formula	case	method	remark	activation energy for molecular desorption from the Arrhenius equation at 250 °C [eV]	log10 of the molecular desorption rate constant in s⁻¹ at 150 °C	log10 of the molecular desorption rate constant in s⁻¹ at 250 °C	log10 of the molecular desorption rate constant in s⁻¹ at 350 °C	log10 of the molecular desorption rate constant in s⁻¹ at 450 °C
methylated amorphous SiO2 (a model of SiOCH), with 2.8 Si-CH3 and 1.4 OH per nm²	NH3 adsorbed on a full inhibitor layer of (dimethylamino)trimethylsilane (bound by SiMe3(NMe2) + H* → SiC3H9* + C2H7N; 0.7 per nm²), 1.45 nm² cell	transition-state theory on rev-vdW-DF2//r²SCAN+rVV10	r2SCAN+rVV10 missed its lab check on layers' densities and losses; one patch of a glass that a learned potential made; the slab may have a lower form	0.24	11.1	11.7	12.1	12.3